| crystal | space group | system | method | remark | E_form [eV] |
|---|---|---|---|---|---|
| Zn4P6ON12 | I-43m, #217 | neutral zinc vacancy, Zn-rich | r2SCAN | - | 5.5 |
| lithium iron nitride Li3FeN2 | Ibam, #72 | neutral iron vacancy, Fe-rich | r2SCAN | ends as Li on Fe's site beside a vacancy of Li | 2.5 |
| D019 WIr3 | P63/mmc, #194 | neutral tungsten vacancy, W-rich | r2SCAN | - | 2.3 |
| orthorhombic antiperovskite Ca3AsN | - | neutral arsenic vacancy, As-rich | r2SCAN | - | 4.7 |
| V6CS2 | C2/m, #12 | neutral carbon vacancy, C-rich | r2SCAN | - | 2.0 |
| yttrium phosphide YP5 | P21/m, #11 | neutral phosphorus vacancy, site 4f at 0.29 0.53 0.4, P-rich | r2SCAN | - | 1.6 |
| Nb2CS MAX phase | - | neutral sulfur vacancy, S-rich | r2SCAN | - | 2.7 |
| Heusler Co2FeGe | - | neutral cobalt vacancy, Co-rich | r2SCAN | - | 0.7 |
| lanthanum nickel carbide LaNiC2 | Amm2, #38 | neutral lanthanum vacancy, La-rich | r2SCAN | - | 3.3 |
| α-TmAlB4 | - | neutral boron vacancy, site 4h at 0.11 0.55 0.5, B-rich | r2SCAN | - | 2.7 |
| LaNbO4 | I41/a | neutral Nb vacancy, Nb-rich | r2SCAN | ends as O on Nb's site beside a vacancy of O | 13.8 |
| strontium calcium magnesium arsenide SrCaMgAs2 | Cmc21, #36 | neutral arsenic vacancy, site 4a at 0 0.17 0.55, As-rich | r²SCAN+rVV10 | - | 4.2 |
| nickel palladium arsenide NiPdAs | P-62m, #189 | neutral nickel vacancy, Ni-rich | r2SCAN | - | 0.4 |
| LaFe9Si4 | I4/mcm | neutral Fe vacancy, site 4d at 0 0.5 0, Fe-rich | r2SCAN | - | 1.1 |
| Ta6Zn7 intermetallic | R-3m, #166 | neutral zinc vacancy, site 3a at 0 0 0, Zn-rich | r2SCAN | - | 2.2 |
| half-Heusler MgNiSb | F-43m | neutral Mg vacancy, Mg-rich | r2SCAN | - | 2.0 |